Calculated properties

intermetallic Hf₁₁ZrFe₂Ni₂ (Amm2); SOGGA (remark: doubtful: it includes the strain energy of another functional's geometry); formation energy per atom -0.17 eV per atom
perovskite YGaO₃ (Pnma); DFT (r2SCAN); formation energy per atom -3.05 eV per atom
CdGaSbSe (R3m); r2SCAN+SOC (remark: doubtful: it includes the strain energy of another functional's geometry); formation energy per atom -0.48 eV per atom
PtSeS (P2/m); rev-vdW-DF2; formation energy per atom -0.41 eV per atom
CaLaCo4As4 (P4/mmm); DFT (r2SCAN) (remark: doubtful); formation energy per atom -0.69 eV per atom
intermetallic YPdGa (Pnma); r2SCAN+SOC (remark: doubtful: it includes the strain energy of another functional's geometry); formation energy per atom -0.96 eV per atom
Tl₂CdGeS₄ (I4̄2m); LAK (remark: doubtful: it includes the strain energy of another functional's geometry); formation energy per atom -0.66 eV per atom
Mo₂Rh₁₂SnGe (molybdenum rhodium tin germanide) (I4/mmm); DFT (PBEsol); formation energy per atom -0.29 eV per atom
scheelite-type YVO₄; DFT (r2SCAN); formation energy per atom -3.31 eV per atom
SrCrO₄ (strontium chromium oxide) (Imma); DFT (PBEsol); formation energy per atom -2.43 eV per atom [lab value: SrCrO4 (monoclinic, P21/c): formation enthalpy = -1435 kJ/mol, or -2.479 eV/atom]
Ca₅Ir₃O₁₂ (calcium iridium oxide) (P6̄2m); vdW-DF-cx (remark: doubtful: it includes the strain energy of another functional's geometry); formation energy per atom -2.24 eV per atom
Ti2FeCoSb2 (I-42d); PET-OMat-S (machine-learned potential); formation energy per atom -0.54 eV per atom
intermetallic TiCuNi₄ (R3m); DFT (PBEsol); formation energy per atom -0.20 eV per atom
Ti3GaC (P4/mbm); DFT (LDA) (remark: doubtful: it includes the strain energy of another functional's geometry); formation energy per atom -0.70 eV per atom
intermetallic HfPdNiAl (P6̄m2); DFT (PBEsol); formation energy per atom -0.72 eV per atom
RbTlIn₂I₄ (rubidium thallium indium iodide) (P2/m); hybrid DFT (HSE06); formation energy per atom -0.91 eV per atom